- OH-terminated amorphous HfO2 (6.7 OH nm⁻²), reaction O-H* + Hf(MeCp)2Me(OMe) → O-Hf(MeCp)2Me* + MeOH (Hf(MeCp)2Me(OMe) = methoxo(methyl)bis(methylcyclopentadienyl)hafnium) at a full inhibitor layer of ethanol (bound by EtOH + OH* → C2H5O* + H2O; 5.9 per nm²), 1.19 nm² periodic slab model: r2SCAN+rVV10 (remark: not checked against measurements; a surface atom is drawn up, over an unknown barrier; one patch of a glass that a learned potential made) adsorbed-product state energy with respect to the isolated reactants 1.42 eV
- O-covered TiN(111) (1 ML O in the sites the next N layer would occupy), 1/3 of the O carrying H, reaction O-H* + Ru(cymene)(chd) → O-Ru(cymene)(chd·H)* (Ru(cymene)(chd) = (1,3-cyclohexadiene)(p-cymene)ruthenium), surface cell area 0.93 nm², p = 10 Pa: transition-state theory on r2SCAN+rVV10 (remark: this method missed its lab check on sticking probabilities; a higher saddle may lie on the way; crowded by its periodic images) E_a(from adsorbed state, 250 °C) in the Arrhenius rate law 1.16 eV, log10 of the first-order pre-exponential factor for reaction of the adsorbed species in s⁻¹ at 250 °C 13.1, base-10 logarithm of the unimolecular rate constant from the adsorbed state in s⁻¹ at 250 °C 1.9, log10 of the reverse rate constant in s⁻¹ at 250 °C 7.8, log10 of the forward turnover frequency in s⁻¹ at 250 °C, neglecting the reverse reaction -0.4